Computed values

DFT-r2SCAN predicts that Cu2Au5Zn (I4/mmm) has a compression modulus of 151 GPa.

DFT-r2SCAN predicts that triclinic Sr₂Sc₂(B₂O₅)(BO₃)₂ (P1̄) has a second-order elastic constant C24 of 32.0 GPa, a second-order elastic constant C25 of 7.2 GPa, a second-order elastic constant C26 of 11.8 GPa, a second-order elastic constant C34 of 19.3 GPa, a second-order elastic constant C35 of -6.2 GPa and a second-order elastic constant C36 of -4.6 GPa.

DFT-HSE06 predicts that C6H16N2O6 (P21) has a calculated band-gap energy of 5.48 eV.

r2SCAN+U gives CaFeP2O7 (P21/c) a P–O nearest-neighbor distance of 1.51 Å, a Fe–O nearest-neighbor distance of 2.08 Å and a Ca–O nearest-neighbor distance of 2.30 Å.

r2SCAN+U predicts that monoclinic CoScF₅ (C2/c) has an energy above hull (E_hull) of 82 meV per atom and a density ρ of 3.49 g/cm³.

DFT-r2SCAN predicts that tetragonal Sc₄MgAl₃ (P4/mmm) has a real part of the dielectric function at 633 nm of -2.5 and an imaginary part of the relative permittivity at 633 nm of 26.

GW (G0W0 from r2SCAN) predicts that orthorhombic PbGa₂O₄ (Ama2) has a calculated direct band gap of 5.60 eV, a quasiparticle weight at the valence band maximum of 0.78, a quasiparticle residue at the bottom of the conduction band of 0.83, a calculated E_gap with SO coupling of 5.40 eV and a calculated spin-orbit-corrected direct band-gap energy of 5.43 eV.

DFT-r2SCAN predicts that orthorhombic MgB₂C₂ (Pnnm) has a 2p orbital population per B atom (occupied states) of 2.3, a 2p orbital population per C atom (occupied states) of 3.6 and a normalized first moment of the occupied C 2p projected density of states about the VBM of -4.08 eV.

DFT-r2SCAN gives Ru4AuAl5 (P4/mmm) a compression modulus of 201 GPa.

DFT-r2SCAN predicts that Ca2Rh5InGa2 (P4/mbm) has a ΔH_f of -0.63 eV per atom.

r2SCAN+U+rVV10 shifted to the HSE06 gap gives monoclinic Tl₂AgCrCl₆ (C2/m) a lowest photon energy with direct absorption coefficient α_dir ≥ 1 μm⁻¹ of 3.02 eV, a calculated absorption edge offset above E_g of 0.05 eV, a lowest photon energy with direct absorption coefficient α_dir ≥ 10 μm⁻¹ of 3.22 eV, an α_direct at λ = 589 nm of 0.00 per μm and an ideal PCE at 0.5 μm absorber thickness (direct transitions only) of 4.4 %.

DFT-r2SCAN predicts that monoclinic CaLaPuN₃ (P2₁/m) has a Pu–N nearest-neighbor distance of 2.34 Å, a La–N nearest-neighbor distance of 2.47 Å and a Ca–N nearest-neighbor distance of 2.55 Å.